When GaTi4Si3Se4 (space group No. 111) is calculated with r2SCAN meta-GGA, the magnetic moment is 0.00 μ_B/atom.
When Zr11N12 (space group No. 162) is calculated with r2SCAN meta-GGA, the mean atomic volume is 12.9 Å3/atom.
When ScCuSi (space group No. 194) is calculated with r2SCAN meta-GGA, the formation energy per atom is -0.66 eV atom⁻¹.
We ran r2SCAN+rVV10 on In3Ga4O9(AsO4) (space group No. 148) and found that its ρ_calc is 6.31 g/cm^3, its formation energy with respect to competing phases is 105 meV/atom and its crystal binding energy relative to isolated atoms is 4.72 eV atom⁻¹.
When Sc17TaMo2TcO36 (space group P1) is calculated with r2SCAN meta-GGA, the incompressibility is 187 GPa.
We ran r2SCAN meta-GGA on Cd6Zn(SH)S6Cl (space group No. 31) and found that its ε_∞ (r2SCAN) is 4.95.
We ran r2SCAN+rVV10 on a (001) slab of In3AsSe3 (space group No. 31) and found that its specific surface energy is 0.59 J/m2.
When Cs3Rb2AgP2 (space group No. 194) is calculated with r2SCAN+rVV10, the formation energy per atom is -0.37 eV atom⁻¹.
When a (110) slab of Cs2CaO2 (space group No. 72) is calculated with r2SCAN+rVV10, the specific surface energy is 0.42 J/m2.
When a (001) slab of Zr5Ir3Au7 (space group No. 63) is calculated with r2SCAN meta-GGA, the specific surface energy is 1.35 J/m2.
When Ta3Ge2C2 (space group No. 194) is calculated with r2SCAN meta-GGA, the formation energy per atom is -0.41 eV atom⁻¹.
When Ni9Al6Si10 (space group No. 160) is calculated with r2SCAN meta-GGA, the incompressibility is 165 GPa.
We ran r2SCAN meta-GGA on Li3CuHgZnSnSiS8 (space group No. 1) and found that its mean atomic volume is 20.6 Å3/atom.
When Li12OsMo5O24 (space group P1) is calculated with HSE06 hybrid DFT, the formation energy per atom is -2.06 eV atom⁻¹.
We ran r2SCAN meta-GGA on Si2C3H6 (space group No. 167) and found that its calculated energy gap is 3.91 eV.
When Mg6Ni16As7 (space group Fm-3m) is calculated with r2SCAN meta-GGA, the magnetic moment is 0.00 μ_B/atom.